In1 P1 Y2 in #166
functional: PBEsol
incompressibility: 65 GPa

O3 Ti5 Zr1 in #157
functional: PBEsol
incompressibility: 190 GPa

Au1 Pd5 Ta4 in #65
functional: PET-OMat-S (machine-learned potential)
lowest zone-center optical phonon frequency (negative if imaginary): 69.37 cm-1

barium oxide in #194
functional: TPSS
computed E<sub>g</sub>: 2.65 eV
experimental value: BaO (Fm-3m): band gap = 4.2 eV (single crystal)

Mo1 Nb3 W1 in #63
functional: HSEsol
computed E<sub>g</sub>: 0.00 eV

L11 PdAg
functional: BEEF-vdW
basal-plane ρλ: 8.772 10⁻¹⁶ Ω m²
c-axis resistivity–mean free path product: 14.06 10⁻¹⁶ Ω m²

Ag3 Au1 Se2 in #167, on the lattice of Na3AuSe2
functional: PBEsol
remark: without LO-TO splitting
ω<sub>max</sub>(Γ): 252 cm-1

Ge3 La2 Ru4 Zn1 in #115
functional: PBEsol
density of electronic states g(E) within roughly 0.2 eV on either side of the Fermi level: 0.507 states/eV per atom

silica in #72, -1.2% biaxial strain in the (010) plane
functional: PBEsol
static dielectric constant κ: 4.6
experimental value: unstrained SiO2 (amorphous, vitreous silica): static permittivity = 3.8 (293 K)

S8 Sn2 Ta1 Zr1 in #12
functional: r2SCAN
average distance from the Ta site to its 6 nearest neighbors: 2.471 Å

C4 Nb3 Zr1 in #65
functional: BLYP
density of electronic states g(E) within roughly 0.2 eV on either side of the Fermi level: 0.383 states/eV per atom

ordered Sn<sub>0.25</sub>Si<sub>0.75</sub> in #156, -0.75% biaxial strain in the (0001) plane
functional: PET-OMAD-S (machine-learned potential)
total energy per atom referenced to zero strain: 1.211 meV atom⁻¹
direction-averaged in-plane stress σ<sub>ip</sub> (positive for tension): -1.137 GPa

Ca2HgO2Cl2 in C2/m
functional: MACE-MPA-0+D3(BJ) (machine-learned potential)
lowest zone-center optical phonon frequency (negative if imaginary): 88.97 cm-1

C1 Ti4 in #141, on the lattice of V4C
functional: r2SCAN
mean nearest-neighbor separation: 2.059 Å
average Ti-site bond length (first coordination sphere): 2.059 Å

ordered CdSi<sub>0.5</sub>Ge<sub>0.5</sub>P<sub>0.5</sub>Sb<sub>0.5</sub>As in #1
functional: LDA
V/N: 24.4 Å³/atom

Ag1 Ni1 Sc2 in #123
functional: r2SCAN
computed E<sub>g</sub>: 0.00 eV

F2 La1 Lu3 N2 Se2 in #8, +0.5% biaxial strain in the (010) plane
functional: PET-MAD-S 1.6 (machine-learned potential)
V/N: 19.1 Å³/atom

BaSrSn in F-43m
functional: GLLB-SC
m<sub>e</sub>*: 0.86 mₑ

ZrAuLi2 in Pmm2
functional: PBEsol
computed E<sub>g</sub>: 0.00 eV

Se2 Te1 Zn3 in #156
functional: PBEsol
incompressibility: 59 GPa

Cl1 Po1 in #12, +2.25% biaxial strain in the (001) plane, other dimensions held
functional: HSE06+D3(BJ)
lowest zone-center optical phonon frequency (negative if imaginary): 32.65 cm-1

ordered In<sub>0.8</sub>Al<sub>0.2</sub>P<sub>0.2</sub>Sb<sub>0.8</sub> in #160
functional: r2SCAN
Debye temperature from elastic constants: 223.6 K

Sr2RuRhGe2 in P-4m2
functional: PBEsol
bulk resistivity at room temperature: 42.6 μΩ-cm

Ga1 Pt1 Sr1 in #187
functional: PBEsol
mean ρ<sub>0</sub> × λ over crystal directions: 12.52 10⁻¹⁶ Ω m²
basal-plane ρλ: 10.98 10⁻¹⁶ Ω m²
c-axis resistivity–mean free path product: 17.40 10⁻¹⁶ Ω m²
Poisson's ratio (Voigt–Reuss–Hill average): 0.376
longitudinal wave velocity of the polycrystalline aggregate: 3.296 km/s
shear sound speed (polycrystalline): 1.468 km/s